Computed values

formula; symmetry; functional; ΔEf per O atom (RPA) [eV]
ilmenite-type CuVO3; No. 148; derived from the RPA on formation and cohesion (on r2SCAN's orbitals); -3.02